{"compound": "zinc(II) selenide", "space_group": "No. 216", "system": "90° Shockley partial dislocation, Burgers vector 1/6⟨112⟩, line along ⟨110⟩, glide plane (111), core structure: glide set, unreconstructed, dipole array with cores 19 Å apart", "method": "HSE06 on r2SCAN geometries", "remark": "this method missed its lab check", "highest occupied level relative to the bulk VBM, over both cores (bulk band gap 2.42 eV) [eV]": 1.48, "E_LUMO − E_VBM(bulk), lowest over both cores (bulk Eg = 2.42 eV) [eV]": 2.10}
{"compound": "gallium(III) phosphide", "space_group": "No. 216", "system": "90° Shockley partial dislocation, Burgers vector 1/6⟨112⟩, line along ⟨110⟩, glide plane (111), core structure: glide set, with the double-period reconstruction, dipole array with cores 19 Å apart", "method": "HSE06 on r2SCAN geometries", "remark": "this method missed its lab check", "highest occupied level relative to the bulk VBM, over both cores (bulk band gap 2.23 eV) [eV]": 0.52, "E_LUMO − E_VBM(bulk), lowest over both cores (bulk Eg = 2.23 eV) [eV]": 1.72}
{"compound": "germanium", "space_group": "No. 227", "system": "perfect dislocation of pure screw character, Burgers vector 1/2⟨110⟩, line along ⟨110⟩, lowest core structure found, dipole array with cores 20 Å apart", "method": "r2SCAN meta-GGA", "remark": "the same calculation in HSE06 missed its lab check; the cell has little or no gap, so it may not be converged; bands overlap or are partly filled", "energy of the highest occupied state above the bulk valence band maximum, for a bulk band gap of 0.34 eV [eV]": 0.11, "energy of the lowest empty state with respect to the top of the bulk valence band, at a bulk energy gap of 0.34 eV [eV]": 0.10}
{"compound": "boron nitride", "space_group": "No. 216", "system": "extrinsic Frank partial, Burgers vector 1/3⟨111⟩, line along ⟨110⟩, fault plane (111), lowest core structure found, dipole array with cores 12 Å apart", "method": "r2SCAN meta-GGA", "remark": "the same calculation in HSE06 missed its lab check; the cell has little or no gap, so it may not be converged; an electronic state is unsure; bands overlap or are partly filled", "highest occupied level relative to the bulk VBM, over both cores (bulk band gap 5.0 eV) [eV]": 2.30, "E_LUMO − E_VBM(bulk), lowest over both cores (bulk Eg = 5.0 eV) [eV]": 2.44}
{"compound": "BAs", "space_group": "F-43m", "system": "Frank partial of vacancy type, Burgers vector 1/3⟨111⟩, line along ⟨110⟩, fault plane (111), lowest core structure found, dipole array with cores 14 Å apart", "method": "dielectric-dependent r2SCAN hybrid on r2SCAN geometries", "remark": "the same calculation in HSE06 missed its lab check", "highest occupied level relative to the bulk VBM, over both cores (bulk band gap 1.9 eV) [eV]": 0.03, "E_LUMO − E_VBM(bulk), lowest over both cores (bulk Eg = 1.9 eV) [eV]": 1.26}
{"compound": "gallium antimonide", "space_group": "No. 216", "system": "30° Shockley partial dislocation, Burgers vector 1/6⟨112⟩, line along ⟨110⟩, glide plane (111), core structure: glide set, with its core atoms paired along the line, dipole array with cores 21 Å apart", "method": "HSE06 on r2SCAN geometries", "remark": "this method missed its lab check", "highest occupied level relative to the bulk VBM, over both cores (bulk band gap 0.78 eV) [eV]": 0.10, "E_LUMO − E_VBM(bulk), lowest over both cores (bulk Eg = 0.78 eV) [eV]": 0.69}
{"compound": "silicon carbide", "space_group": "No. 216", "system": "90° Shockley partial dislocation, Burgers vector 1/6⟨112⟩, line along ⟨110⟩, glide plane (111), core structure: glide set, with the single-period reconstruction, dipole array with cores 15 Å apart", "method": "dielectric-dependent r2SCAN hybrid on r2SCAN geometries", "remark": "the same calculation in HSE06 missed its lab check", "highest occupied level relative to the bulk VBM, over both cores (bulk band gap 2.6 eV) [eV]": 0.56, "E_LUMO − E_VBM(bulk), lowest over both cores (bulk Eg = 2.6 eV) [eV]": 2.65}
{"compound": "gallium(III) nitride", "space_group": "No. 186", "system": "basal Shockley partial with an angle of 90° between its Burgers vector and line direction, Burgers vector 1/3⟨1-100⟩, line along ⟨11-20⟩, glide plane (0001), lowest core structure found, dipole array with cores 15 Å apart", "method": "r2SCAN meta-GGA", "remark": "the same calculation in HSE06 missed its lab check", "highest occupied level relative to the bulk VBM, over both cores (bulk band gap 2.37 eV) [eV]": 0.70, "E_LUMO − E_VBM(bulk), lowest over both cores (bulk Eg = 2.37 eV) [eV]": 1.90}
{"compound": "indium(III) arsenide", "space_group": "No. 216", "system": "extrinsic Frank partial, Burgers vector 1/3⟨111⟩, line along ⟨110⟩, fault plane (111), lowest core structure found, dipole array with cores 22 Å apart", "method": "HSE06 on r2SCAN geometries", "remark": "this method missed its lab check; the cell has little or no gap, so it may not be converged; bands overlap or are partly filled", "highest occupied level relative to the bulk VBM, over both cores (bulk band gap 0.36 eV) [eV]": 0.50, "E_LUMO − E_VBM(bulk), lowest over both cores (bulk Eg = 0.36 eV) [eV]": 0.63}
{"compound": "zinc telluride", "space_group": "No. 216", "system": "90° Shockley partial dislocation, Burgers vector 1/6⟨112⟩, line along ⟨110⟩, glide plane (111), core structure: glide set, unreconstructed, dipole array with cores 20 Å apart", "method": "HSE06 on r2SCAN geometries", "remark": "this method missed its lab check", "highest occupied level relative to the bulk VBM, over both cores (bulk band gap 2.24 eV) [eV]": 1.25, "E_LUMO − E_VBM(bulk), lowest over both cores (bulk Eg = 2.24 eV) [eV]": 1.96}
{"compound": "gallium(III) arsenide", "space_group": "No. 216", "system": "vacancy-type Frank partial dislocation, Burgers vector 1/3⟨111⟩, line along ⟨110⟩, fault plane (111), core structure: 5/7 ring, with every atom fourfold, dipole array with cores 17 Å apart", "method": "HSE06 on r2SCAN geometries", "remark": "this method missed its lab check; the cell has little or no gap, so it may not be converged; bands overlap or are partly filled", "highest occupied level relative to the bulk VBM, over both cores (bulk band gap 1.36 eV) [eV]": 0.60, "E_LUMO − E_VBM(bulk), lowest over both cores (bulk Eg = 1.36 eV) [eV]": 0.72}
{"compound": "cadmium telluride", "space_group": "No. 216", "system": "perfect dislocation of pure screw character, Burgers vector 1/2⟨110⟩, line along ⟨110⟩, core structure: shuffle set, in the middle of a six-membered ring, dipole array with cores 23 Å apart", "method": "r2SCAN meta-GGA", "remark": "the same calculation in HSE06 missed its lab check", "energy of the highest occupied state above the bulk valence band maximum, for a bulk band gap of 1.17 eV [eV]": 0.12, "energy of the lowest empty state with respect to the top of the bulk valence band, at a bulk energy gap of 1.17 eV [eV]": 1.07}
{"compound": "indium(III) nitride", "space_group": "No. 186", "system": "pure edge threading dislocation with b = 1/3⟨11-20⟩, Burgers vector 1/3⟨11-20⟩, line along [0001], glide plane (1-100), core structure: 5/7 ring, dipole array with cores 19 Å apart", "method": "LAK on r2SCAN geometries", "remark": "the same calculation in HSE06 missed its lab check; the cell has little or no gap, so it may not be converged; bands overlap or are partly filled", "energy of the highest occupied state above the bulk valence band maximum, for a bulk band gap of 0.23 eV [eV]": 0.81, "energy of the lowest empty state with respect to the top of the bulk valence band, at a bulk energy gap of 0.23 eV [eV]": 0.88}
{"compound": "aluminum nitride", "space_group": "No. 186", "system": "basal Shockley partial with an angle of 30° between its Burgers vector and line direction, Burgers vector 1/3⟨1-100⟩, line along ⟨11-20⟩, glide plane (0001), core structure: shuffle set, without the glide set's core column, dipole array with cores 14 Å apart", "method": "r2SCAN meta-GGA", "remark": "the same calculation in HSE06 missed its lab check", "highest occupied level relative to the bulk VBM, over both cores (bulk band gap 4.91 eV) [eV]": 0.81, "E_LUMO − E_VBM(bulk), lowest over both cores (bulk Eg = 4.91 eV) [eV]": 1.52}
{"compound": "AlP", "space_group": "F-43m", "system": "perfect 60° dislocation, Burgers vector 1/2⟨110⟩, line along ⟨110⟩, glide plane (111), core structure: glide set, with a 5/7 ring and a single period, dipole array with cores 19 Å apart", "method": "HSE06 on r2SCAN geometries", "remark": "this method missed its lab check", "highest occupied level relative to the bulk VBM, over both cores (bulk band gap 2.28 eV) [eV]": 0.65, "E_LUMO − E_VBM(bulk), lowest over both cores (bulk Eg = 2.28 eV) [eV]": 1.85}
{"compound": "carbon", "space_group": "No. 227", "system": "90° Shockley partial dislocation, Burgers vector 1/6⟨112⟩, line along ⟨110⟩, glide plane (111), core structure: glide set, with the single-period reconstruction, dipole array with cores 12 Å apart", "method": "HSE06 on r2SCAN geometries", "remark": "this method missed its lab check", "energy of the highest occupied state above the bulk valence band maximum, for a bulk band gap of 5.29 eV [eV]": 0.03, "energy of the lowest empty state with respect to the top of the bulk valence band, at a bulk energy gap of 5.29 eV [eV]": 4.73}
{"compound": "AlSb", "space_group": "F-43m", "system": "90° Shockley partial, Burgers vector 1/6⟨112⟩, line along ⟨110⟩, glide plane (111), core structure: glide set, with the double-period reconstruction, dipole array with cores 21 Å apart", "method": "r2SCAN meta-GGA", "remark": "the same calculation in HSE06 missed its lab check", "highest occupied level relative to the bulk VBM, over both cores (bulk band gap 1.52 eV) [eV]": 0.31, "E_LUMO − E_VBM(bulk), lowest over both cores (bulk Eg = 1.52 eV) [eV]": 0.85}
{"compound": "boron phosphide", "space_group": "No. 216", "system": "90° Shockley partial dislocation, Burgers vector 1/6⟨112⟩, line along ⟨110⟩, glide plane (111), core structure: glide set, with the double-period reconstruction, dipole array with cores 16 Å apart", "method": "r2SCAN meta-GGA", "remark": "the same calculation in HSE06 missed its lab check", "highest occupied level relative to the bulk VBM, over both cores (bulk band gap 1.42 eV) [eV]": 0.19, "E_LUMO − E_VBM(bulk), lowest over both cores (bulk Eg = 1.42 eV) [eV]": 0.96}
{"compound": "zinc(II) oxide", "space_group": "No. 186", "system": "a+c mixed-character threading dislocation, Burgers vector 1/3⟨11-23⟩, line along [0001], glide plane (1-100), core structure: 5/7 ring, dipole array with cores 18 Å apart", "method": "r2SCAN meta-GGA", "remark": "the same calculation in HSE06 missed its lab check", "energy of the highest occupied state above the bulk valence band maximum, for a bulk band gap of 1.26 eV [eV]": 0.15, "energy of the lowest empty state with respect to the top of the bulk valence band, at a bulk energy gap of 1.26 eV [eV]": 1.15}
{"compound": "aluminum arsenide", "space_group": "No. 216", "system": "vacancy-type Frank partial dislocation, Burgers vector 1/3⟨111⟩, line along ⟨110⟩, fault plane (111), lowest core structure found, dipole array with cores 17 Å apart", "method": "dielectric-dependent r2SCAN hybrid on r2SCAN geometries", "remark": "the same calculation in HSE06 missed its lab check", "highest occupied level relative to the bulk VBM, over both cores (bulk band gap 2.35 eV) [eV]": 0.58, "E_LUMO − E_VBM(bulk), lowest over both cores (bulk Eg = 2.35 eV) [eV]": 2.04}
{"compound": "silicon", "space_group": "No. 227", "system": "90° Shockley partial dislocation, Burgers vector 1/6⟨112⟩, line along ⟨110⟩, glide plane (111), core structure: glide set, with the single-period reconstruction, dipole array with cores 19 Å apart", "method": "r2SCAN meta-GGA", "remark": "the same calculation in HSE06 missed its lab check", "energy of the highest occupied state above the bulk valence band maximum, for a bulk band gap of 0.77 eV [eV]": 0.08, "energy of the lowest empty state with respect to the top of the bulk valence band, at a bulk energy gap of 0.77 eV [eV]": 0.59}